Compound; Case; Functional; Remark; Result
bare Si(111), with adatoms and rest atoms (2×2); one impact of a neutral 25 eV Ar atom, normal incidence, b = 1.28 Å and 1.35 Å to Si atoms at 1.3 Å and 1.8 Å below the top respectively, T_s = 0 K, depth counted from the highest atom of the host, positive below; r2SCAN molecular dynamics; one trajectory, not a mean; "kinetic energy (KE) of the bombarding particle after 34.5 fs 8.81 eV; kinetic energy (KE) of the bombarding particle after 45 fs 6.91 eV; kinetic energy (KE) of the bombarding particle after 87.2 fs 1.55 eV; kinetic energy (KE) of the bombarding particle after 165.2 fs 2.80 eV; kinetic energy (KE) of the bombarding particle after 237.2 fs 2.90 eV; kinetic energy (KE) of the bombarding particle after 288.2 fs 3.34 eV"
α-cristobalite SiO2(101) with 4.9 OCH3 per nm²; one impact of a neutral 50 eV Ar atom, incident along the normal, on a line that passes 2.00 Å from H 1.9 Å above the top and 1.51 Å from H 0.6 Å above the top, slab at 0 K, depths below the host's highest atom, negative above it; r2SCAN molecular dynamics; one trajectory, not a mean; "kinetic energy (KE) of the bombarding particle after 26.2 fs 44.88 eV; kinetic energy (KE) of the bombarding particle after 30.6 fs 44.08 eV; kinetic energy (KE) of the bombarding particle after 49 fs 37.38 eV; kinetic energy (KE) of the bombarding particle after 68.4 fs 5.68 eV; kinetic energy (KE) of the bombarding particle after 117.7 fs 1.74 eV; kinetic energy (KE) of the bombarding particle after 253.4 fs 0.66 eV"
fluorinated (-111) facet of m-HfO2 carrying 18.3 F per nm²; one impact of a neutral 50 eV Ne atom, normal incidence at 0 K, aimed 0.1 Å off the highest Hf, the path missing an F 1.8 Å above the top by 0.54 Å and a top-level Hf by 0.10 Å, z measured downward from the host's highest atom, negative above it; r2SCAN molecular dynamics; one trajectory, not a mean; "kinetic energy (KE) of the bombarding particle after 0.6 fs 49.99 eV; kinetic energy (KE) of the bombarding particle after 3.6 fs 49.77 eV; kinetic energy (KE) of the bombarding particle after 6.6 fs 46.08 eV; kinetic energy (KE) of the bombarding particle after 10 fs 22.93 eV; kinetic energy (KE) of the bombarding particle after 15.1 fs 16.03 eV; kinetic energy (KE) of the bombarding particle after 20.7 fs 15.34 eV"
rearranged form of amorphous Al2O3 with F; one impact of a neutral 15 eV Ar atom, incident along the normal, aimed at a point 0.1 Å from the highest Al atom, on a line that passes 0.84 Å from F 1.3 Å above the top and 0.10 Å from Al at the top, slab at 0 K, depths below the host's highest atom, negative above it; r2SCAN molecular dynamics; "one trajectory, not a mean; a learned potential made the glass"; "kinetic energy (KE) of the bombarding particle after 53.5 fs 1.50 eV; kinetic energy (KE) of the bombarding particle after 85.4 fs 0.66 eV; kinetic energy (KE) of the bombarding particle after 121.3 fs 0.78 eV; kinetic energy (KE) of the bombarding particle after 151.6 fs 0.89 eV; kinetic energy (KE) of the bombarding particle after 183.2 fs 0.88 eV"